With HSE06, we obtain for a scandium dopant on a bismuth site (Sc_Bi) in monoclinic BiSbTe3 (space group P2/m, no. 10) (an ordered alloy) a dNN(Sc–Te) at q = 0 of 2.94 Å and a displacement of Sc from the lattice site in charge state 0 of 0.23 Å.